First-principles data

- thallium tetrathiophosphate in Pnma, geometry: r2SCAN-rVV10: HSE06 with spin-orbit coupling calculated lowest direct bandgap 2.45 eV [experimental value: band gap = 2.2 eV (from P K emission and absorption edges, error 0.3 eV, X-ray emission and absorption)]
- rhombohedral boron carbide: BLYP P-wave velocity 13.8 km/s, transverse sound velocity 8.72 km/s, TD 1453 K [experimental value: longitudinal speed of sound = 13.3 km/s (ceramic, density 2.50 g/cm3, ultrasonic velocity), transverse speed of sound = 8.7 km/s (ceramic), Debye temperature = 1300 K (rhombohedral)]